Calculated properties

| formula | case | method | remark | incorporation energy E_inc (free-gas reference, negative means bound) [eV] | ZPE term in the dissolution energy [eV] |
|---|---|---|---|---|---|
| SiO₂ in the amorphous state | one CO molecule, most favorable site in one cell, center to nearest glass atom 3.2 Å before insertion, shortest contact after insertion 3.10 Å for C–O | r2SCAN+rVV10 | not checked against measurements; a learned potential made the glass | -0.37 | 0.03 |